Simulation summary

r²SCAN+rVV10 gives Na2Ti2TeO8 [C2/m] a shear modulus of 21 GPa and a modulus of elasticity of 58 GPa. AFQMC on cohesion (with the RPA's size correction) gives CsCl-type BrRb [Pm-3m] an atomisation energy per atom calculated with AFQMC of 3.10 eV per atom and a correlation share of E_coh of 28 %. Experimentally, BrRb (Fm-3m) has a cohesive energy of 3.05 eV per atom. r2SCAN meta-GGA predicts that the magnesium nickel iron oxide Mg2Ni3FeO8 [R3m] (remark: the magnetic order is undecided) has a magnetization M of 0.14 Bohr magnetons per atom. r2SCAN meta-GGA predicts that FOTi [P4/mmm] has a calculated bandgap energy of 0.00 eV. r²SCAN+rVV10 predicts that Cs3Au3Bi2 intermetallic [R-3m] has a shear modulus of 7 GPa and a modulus of elasticity of 20 GPa. HSE06 hybrid DFT gives Ag3AsS4 [Pmn21] a calculated bandgap energy of 1.71 eV. r²SCAN+U predicts that the cesium vanadium fluoride Cs5V3F11 [C2/m] has a heat of formation of -3.01 eV per atom. DFT (PBE) gives K2(BH4)H [R3m] a magnetization M of 0.00 Bohr magnetons per atom. r2SCAN meta-GGA predicts that the cesium indium hydride Cs3InH6 [C2/m] has a volume per atom of 21.9 Å³/atom. r²SCAN+rVV10 gives Cs2HgFe(CN)6 [Fm-3m] a ρ of 3.61 g/cm3, an energy above the convex hull of competing phases of 177 meV atom⁻¹ and an atomisation energy per atom of 5.18 eV per atom. the learned potential PET-OMATPES, at its own relaxed structure and not DFT's gives Ca2CoNi3 intermetallic [R-3m] a MLIP-relaxed volume of 15.35 Å³/atom, an E_f (MLIP energies, MLIP-relaxed geometries) of -0.053 eV per atom and a formation energy with respect to competing phases, with relaxations and energies from the same ML interatomic potential of 46 meV atom⁻¹. DFT (PBE) gives the rubidium calcium hydride Rb3Ca2H6 [I4/mmm] a largest atom-resolved magnetic moment of 0.06 Bohr magnetons, a spontaneous magnetization of 0.04 T, a spin polarization ratio at the Fermi energy (absolute value) of 11 % and a magnetic energy difference ΔE = E_other − E_FM (lowest-energy other order) of 18 meV per magnetic atom.